At the r²SCAN level, a (1 0 2)-oriented NbMoGeSi3 surface [No. 99] shows an E_surf of 1.99 J m⁻².